tetragonal Gd2CoAl4Ge2 in I4/mmm, no. 139 by r2SCAN meta-GGA -> average energy of a set of vacancies 1.88 eV
delta′-Ti2N(001) surface in I4_1/amd, no. 141 by r2SCAN meta-GGA -> electron work function 3.59 eV
tetragonal TiWNi6 in P4/mmm, no. 123 by r2SCAN meta-GGA -> magnetic moment per atom 0.21 Bohr magnetons per atom
monoclinic Sr2FeTaO6(11-1) surface in P2_1/c, no. 14 by r2SCAN meta-GGA -> specific surface energy 1.28 J/m^2